DFT results

With r2SCAN+rVV10, we obtain for O6 P2 Pb1 (No. 2) a theoretical band gap of 4.95 eV.